DFT results

At the r2SCAN level, TiAl [P4/nmm] shows a ρ_calc of 3.806 g cm⁻³, an average nearest-neighbor distance of 2.829 Å, a cell length a of 2.829 Å, a unit cell dimension c of 8.158 Å and a mean distance d_avg of the 14 nearest atoms from the Ti site of 3.026 Å. In the lab, TiAl (P4/mmm) shows a density of 3.8 g/cm³ (given as specific gravity).

At the GW (G0W0 from PBE) level, TeO3 [R-3c] (-4.5% biaxial strain in the (0001) plane, other dimensions held) shows a calculated min. direct gap of 3.333 eV.

At the PBE level, Ba3SrNb2O9 [P63/mmc] (-1.5% biaxial strain in the (0001) plane) shows an energy relative to the unstrained structure of 4.291 meV per atom and an avg. in-plane stress (+ = tension) of -2.611 GPa.

At the PBE+D4 level, InGaSeTe [R3m] shows a calculated min. direct gap of 0.274 eV.